First-principles data

formula, space group, case, functional, remark, result
CaHgSn2As2, P-3m1, -, r2SCAN+rVV10, with spin-orbit coupling, energy above competing phases 41 meV/atom
Ca3TeO6, P2_1/c, (010) surface, r²SCAN, -, surface energy 1.36 J/m²
NiSiTeO6, P312, -, HSE, -, net moment 0.00 μB per atom
ordered GeSe1.5S0.5, I2_12_12_1, -, r2SCAN+rVV10, -, net moment 0.00 μB per atom
TaSbO5, Cc, -, HSE, -, calculated least direct gap 4.19 eV; density 7.72 g/cm³; energy above competing phases -12 meV/atom
MgHg3S4, I-42m, -, r2SCAN+rVV10, -, volume 24.8 Å³ per atom
BiGaF8, P-1, -, HSE06+D3, -, energy of formation -2.19 eV per atom
AgCu2O4, C2/m, "(100) surface, slab: large", r²SCAN, -, adsorption energy of F by r2SCAN 2.52 eV